DFT results

With r2SCAN, we obtain for monoclinic ordered In0.5Al0.5Se (Cc) a mean atomic volume of 27.5 Å³ per atom.